harmonic transition-state theory on r2SCAN+rVV10//rev-vdW-DF2 run on surface step Rh(acac)3* → Rh(CH3C(O)CHC(CH2)O)(acac)2* + H* on a slab of Rh(111) carrying 3.2 preadsorbed C2H5 per nm², 1.57 nm² cell, acac: acetylacetonate (remark: the same calculation in rev-vdW-DF2 missed its lab check on clean surfaces' barriers; the slab's lower magnetic state isn't used; may be too fast, as any rise to the separated fragments isn't counted) finished: log10(k1/s⁻¹), forward step, T = 200 °C = 9.7, log10(k1/s⁻¹), forward step, T = 300 °C = 10.3, log10(k1/s⁻¹), forward step, T = 400 °C = 10.7
HSE06 on r2SCAN+rVV10 geometries run on AlN (wurtzite), Zn content 16.7% and Hf content 16.7% of cation sites, (0001) epitaxial film, biaxial strain of 0%, alloy modelled by one Al32Zn8Hf8N48 SQS, spatially uniform P reversal passing through hexagonal BN-like layers (remark: not checked against measurements) finished: transition-state energy for polarization switching, relative to the initial polar state = 322.0 meV per formula unit
DD-r2SCAN run on 3C-gallium monophosphide, Pd_Ga, total magnetization (μB): 3 for q = 0, 2 for q = -1 (remark: the spin is unsure; from an extrapolated curve; such barriers missed their lab check, and real ones can be far lower) finished: height of the crossing point above the initial-state minimum in the configuration coordinate diagram, hole capture at q = -1 = 0.61 eV
r2SCAN on r2SCAN+rVV10 geometries run on bare Al(111) slab, adsorbed product of the step OMe* → O* + CH3* (earlier: OMe is adsorbed alone), θ = 0.91 nm⁻² (remark: the product may have lower forms) finished: electron work function (EWF) with adsorbate = 4.16 eV
transition-state theory on r2SCAN+rVV10 run on amorphous silicon oxycarbide with 9% C and no H (modelled as Si42C10O64), reaction Si-O + CH3OH → Si-OCH3 + H-O of one molecule with one Si-O bond, at one 1.67 Å bond picked for a low transition state, with the attacked Si bonded to 4 O, and the leaving O to 2 Si at an angle of 133° to the bond (remark: not checked against measurements; the glass is a bond-switching model; other bonds change too; includes the molecule's move from another atom, where it may react more easily; no tunnelling or back reaction) finished: pre-exponential factor including the ZPE term at 25 °C (log10 of the value in s⁻¹) = 14.5, intrinsic rate constant at 400 °C with the molecule in place at the bond (log10 of the value in s⁻¹) = 9.7, pre-exponential factor including the ZPE term at 400 °C (log10 of the value in s⁻¹) = 13.6, intrinsic rate constant at 900 °C with the molecule in place at the bond (log10 of the value in s⁻¹) = 11.1, pre-exponential factor including the ZPE term at 900 °C (log10 of the value in s⁻¹) = 13.3
r2SCAN on HSE06 geometries run on m-hafnium(IV) oxide, (Ba_Hf + Ta_Hf) complex, charge -2, spin 1/2, about C1 symmetry, nucleus: O with 1 Ta at 2.06 Å and 2 Hf at 2.08 to 2.14 Å, 2.06 Å from the atom with the most spin (remark: in a test radical the isotropic part was over 25% off the all-electron value) finished: ¹⁷O hyperfine coupling (Axx + Ayy + Azz)/3 = -0.58 MHz, ¹⁷O anisotropic hfi parameter (A∥ − a)/2 = -3.20 MHz
r2SCAN run on an extra Na atom in amorphous GeS2, charge +1, mean over cells' lowest sites (remark: a learned potential made the glass; the guest binds to a flaw of the glass in some cells) finished: net atomic charge of Na from Bader analysis = 0.88 e, spin moment of the whole cell (N↑ − N↓) = 0.0 μ_B
rev-vdW-DF2//r2SCAN+rVV10 run on (0001) LaF3 surface, ligand transfer F* + SiHCl3 → Cl* + SiHFCl2, which hands Cl to a top La atom (originally bonded to 9 F), cell area 1.33 nm² (remark: r2SCAN+rVV10 missed its lab check on barriers; a higher saddle may lie on the way; other bonds change too) finished: intrinsic barrier from the adsorbed state = 0.17 eV, transition-state energy relative to the separated reactants = -0.37 eV, activation energy of the reverse reaction, measured from the adsorbed products = 0.54 eV
optB88-vdW//rev-vdW-DF2 run on the reaction RuOF4* → RuF4* + O* on Ru(0001) precovered with 15.7 Zn per nm², 1.02 nm² cell (remark: the same calculation in rev-vdW-DF2 missed its lab check on clean surfaces' barriers; an adsorbed state may be short-lived; the barrier may be far too high, as the path may not begin at the reactant's lowest pose) finished: forward barrier Ea,fwd, referenced to the adsorbed reactant = 0.43 eV
DD-r2SCAN run on theta-aluminum(III) oxide, (Mg_Al + Si_Al) complex, ground-state configuration in each charge state (remark: not checked against measurements) finished: V_rel (q = +1, EF = VBM) = 4.2 Å³, relaxation volume at charge +1, Fermi level at the bottom of the conduction band = 11.5 Å³
r2SCAN on HSE06 geometries run on low quartz (silicon(IV) oxide), (As_Si + Zr_Si) complex, charge 0, spin 1/2, about C1 symmetry, nucleus: Si with 4 O at 1.61 to 1.63 Å, 3.11 Å from the atom with the most spin (remark: this charge is never the stable one) finished: atomic spin population (Voronoi partitioning) = 0.009 electrons
r2SCAN run on a-InGaO (In:Ga = 2:1), O atom (bonded to 3 In; 3.31 Å from the defect) at an O vacancy (charge +2; the missing O was bonded to 1 In and 2 Ga; nearest metals Ga at 2.6 Å, In at 2.7 Å, In at 2.9 Å, Ga at 2.9 Å and Ga at 3.5 Å) (remark: such values missed their lab check; a learned potential made the glass; includes a lasting rearrangement of the glass) finished: ¹⁷O quadrupolar coupling constant C_Q = 5.20 MHz, η (EFG) = 0.74